{"formula": "Hg3Rh8Sn3Zn2", "sg": "Pm-3m", "xc": "r²SCAN", "total magnetic moment per atom [μB per atom]": 0.00}
{"formula": "Ca2Pt2Zn", "sg": "Fdd2", "xc": "r²SCAN", "total magnetic moment per atom [μB per atom]": 0.00}
{"formula": "scheelite-type PbWO4", "sg": "I41/a", "xc": "HSE", "total magnetic moment per atom [μB per atom]": 0.00}
{"formula": "O6RuScSr2", "sg": "P21/m", "xc": "r²SCAN", "total magnetic moment per atom [μB per atom]": 0.00}
{"formula": "BeF3Li", "sg": "C2221", "xc": "GGA-PBE", "total magnetic moment per atom [μB per atom]": 0.00}
{"formula": "Nb2SSe3", "sg": "P3m1", "xc": "optB86b-vdW", "total magnetic moment per atom [μB per atom]": 0.00}
{"formula": "Cl7Cr3Se", "sg": "P3m1", "xc": "r2SCAN+rVV10", "remark": "the magnetic order is undecided", "total magnetic moment per atom [μB per atom]": 0.82}
{"formula": "Co4Pt", "sg": "Pnma", "xc": "GGA-PBE", "total magnetic moment per atom [μB per atom]": 1.44}
{"formula": "thortveitite-type Cd2As2O7", "sg": "C2/m", "xc": "GGA-PBE", "total magnetic moment per atom [μB per atom]": 0.00}
{"formula": "cubic S2Ti", "sg": "Fd-3m", "xc": "GGA-PBE", "total magnetic moment per atom [μB per atom]": 0.00}
{"formula": "Ga2HgS4", "sg": "I-4", "xc": "HSEsol", "total magnetic moment per atom [μB per atom]": 0.00}
{"formula": "Bi2Ni", "sg": "Pnma", "xc": "r2SCAN+rVV10", "total magnetic moment per atom [μB per atom]": 0.00}
{"formula": "Br3S4Si2Ti", "sg": "Imma", "xc": "r²SCAN", "remark": "the magnetic order is undecided", "total magnetic moment per atom [μB per atom]": 0.01}
{"formula": "AuCl6Cs2I", "sg": "I4/mmm", "xc": "r2SCAN+rVV10", "total magnetic moment per atom [μB per atom]": 0.00}
{"formula": "Cl9Cu2KMo2", "sg": "P-6", "xc": "r²SCAN", "total magnetic moment per atom [μB per atom]": 0.00}
{"formula": "Mg2PoTe", "sg": "Pna21", "xc": "r2SCAN+rVV10", "total magnetic moment per atom [μB per atom]": 0.00}
{"formula": "H3LiNi2", "sg": "C2/m", "xc": "r²SCAN", "total magnetic moment per atom [μB per atom]": 0.00}
{"formula": "BaCaFeO6Ru", "sg": "R3", "xc": "r²SCAN", "total magnetic moment per atom [μB per atom]": 0.00}
{"formula": "Ta3VO6", "sg": "P-1", "xc": "GGA-PBE", "total magnetic moment per atom [μB per atom]": 0.00}
{"formula": "Ca3Sb3Y", "sg": "R3c", "xc": "r2SCAN+rVV10", "total magnetic moment per atom [μB per atom]": 0.00}
{"formula": "BaTe", "sg": "Pm-3m", "xc": "HSEsol", "total magnetic moment per atom [μB per atom]": 0.00}
{"formula": "F6HgNa2Pd", "sg": "P21/c", "xc": "r²SCAN", "total magnetic moment per atom [μB per atom]": 0.00}
{"formula": "BiPS4", "sg": "P4/nbm", "xc": "HSE06+D3", "total magnetic moment per atom [μB per atom]": 0.00}
{"formula": "FeO6RbTi2", "sg": "Cmcm", "xc": "r²SCAN", "total magnetic moment per atom [μB per atom]": 0.00}